[PBEsol on HSE06 geometries] m-ZrO₂, pair made of magnesium replacing zirconium and an oxygen monovacancy, charge -1, spin 1/2, on the O site with 3 Zr at a mean 2.09 Å, about C1 symmetry, nucleus: Zr with 6 O at 2.04 to 2.26 Å, with the most spin (remark: hardly checked against measurements for such a metal; the orbital term is left out, and may be large; the isotropic part lacks core polarization): b(⁹¹Zr) (axial hf coupling, A∥ = a + 2b) = -15.4 MHz
[LAK on r2SCAN geometries] heavily Se-doped In₂O₃ (Ia-3) with 1.04% substitution on the O sublattice (4.8×10²⁰ cm⁻³), periodic array of neutral dopants, at the undoped r2SCAN lattice, no spin-orbit coupling (remark: not checked against measurements): theoretical mean energy of the second-lowest impurity band in the gap above the valence band edge = 0.67 eV, theoretical minimum energy of the second-lowest defect band within the gap, measured from the valence-band edge = 0.66 eV, theoretical maximum energy of the second-lowest defect band in the gap above the VBM = 0.69 eV, occupation of the second in-gap impurity band counted up from the lowest = 100 %, fraction on the selenium atom of the second-lowest impurity band in the gap = 29 %, share on Se's neighbours of the second-lowest impurity band in the gap = 7 %